DFT results

We ran GGA-PBE on ordered W0.5Mo0.5N (Pmm2, No. 25) and found that its density of states within about 0.2 eV of the Fermi energy is 0.501 states/eV per atom and its mean magnitude of the group velocity on the Fermi surface is 5.695 10⁵ m/s. We ran GGA-PBE on Si8TaW3 (I4/mmm, No. 139) and found that its heat of formation is -0.35 eV atom⁻¹. When Fe2Co3Pd3 (P4mm) is calculated with EAM (force field) (remark: without LO-TO splitting), the highest Γ-point phonon frequency is 280 cm-1. We ran r2SCAN meta-GGA on ordered Ba0.75Sr0.25MoO4 (P1, No. 1) (under biaxial strain of +1.5% in the (010) plane) (remark: doubtful) and found that its harmonic mean of the directional hole effective masses is 3.305 m_0. When Cu2GaO4Sc (P-3m1, No. 164) (in the Cu2GaAlO4 lattice) is calculated with GGA-PBEsol (remark: without LO-TO splitting), the highest Γ-point phonon frequency is 836 cm-1. We ran GGA-PBEsol on SnGe2Si2 (Cm) (-3% biaxial strain in the (100) plane, other dimensions held) and found that its nearest-neighbor distance averaged over all atoms is 2.386 Å, its minimum distance from Ge to its nearest neighbors is 2.370 Å and its d_max from Ge to its first coordination shell is 2.574 Å. When MoRh (R-3m, No. 166) is calculated with GGA-PBEsol, the density of states within about 0.2 eV of the Fermi energy is 0.892 states/eV per atom. We ran SevenNet-l3i5 (machine-learned potential) on Au5CuSn6 (P-3m1, No. 164) and found that its atomic volume is 23.1 A^3/atom. We ran GGA-PBEsol on TiNbO4 (Pca21) (-3.6% biaxial strain in the (100) plane) and found that its net magnetization is 0.10 μB per atom. When AlAs3Ga5Sb3 (R3, No. 146) is calculated with GGA-PBEsol, the heat of formation is -0.17 eV atom⁻¹. When Ti2Si3C5 (R3m) (on the lattice of Sn2Si3C5) is calculated with r2SCAN meta-GGA, the density of states within about 0.2 eV of the Fermi energy is 0.353 states/eV per atom. We ran LAK on CaIrO6ScSr (F-43m, No. 216) and found that its density of states within about 0.2 eV of the Fermi energy is 0.250 states/eV per atom, its spin polarization near EF is -99.95 % and its largest local magnetic moment (spin contribution) is 1.211 μB. We ran GGA-PBEsol on Ag6Al5GaO12 (P-31m, No. 162) and found that its theoretical density is 6.499 g/cm^3, its nearest-neighbor distance averaged over all atoms is 1.965 Å, its length of lattice vector a is 5.022 Å, its length of lattice vector c is 12.21 Å and its average distance from the Ga site to its 6 nearest neighbors is 1.987 Å. We ran DFT-LDA on InVSe4 (P21/c) (-1% uniaxial strain along [010]) and found that its net magnetization is 0.23 μB per atom. We ran GGA-PBEsol on O3PV (R3m, No. 160) (remark: not the ground state; doubtful) and found that its density of states within about 0.4 eV of the Fermi energy is 0.656 states/eV per atom. When Bi2FeLaO6 (R3, No. 146) is calculated with r2SCAN meta-GGA, the largest local magnetic moment (spin contribution) is 4.084 μB.